First-principles data

DFT (PBE) predicts that BaHfO2 (R3m) has an a of 3.705 Å, a c of 20.69 Å, a crystallographic density D<sub>x</sub> of 7.043 g/cm^3 and a mean distance to the closest neighbouring atom of 2.167 Å.
rev-vdW-DF2 predicts that NbReTe<sub>4</sub> (No. 187) (at 4 GPa) has an a of 3.569 Å, a c of 13.01 Å, a crystallographic density D<sub>x</sub> of 9.135 g/cm^3 and a mean distance to the closest neighbouring atom of 2.732 Å.
DFT (PBE) gives rutile titanium dioxide (-2% uniaxial strain along [001]) an a of 4.678 Å, a c of 2.908 Å, a crystallographic density D<sub>x</sub> of 4.167 g/cm^3, a mean distance to the closest neighbouring atom of 1.945 Å, a smallest first-neighbour distance of titanium of 1.945 Å and a maximum first-shell Ti–neighbour separation r<sub>max</sub> of 2.016 Å. Measurements on unstrained TiO2 (rutile, P42/mnm) find a = 4.601, c = 2.963 Å (powder, XRD Rietveld refinement) and a density of 4.23 g/cm³ (from specific gravity).
DFT (PBE) gives Ti3VO8 (C2/m) an a of 9.260 Å, a unit-cell edge length b of 5.889 Å, a c of 4.628 Å, a crystallographic density D<sub>x</sub> of 4.244 g/cm^3, a mean distance to the closest neighbouring atom of 1.943 Å and a lattice angle β of the conventional cell of 90.29 °.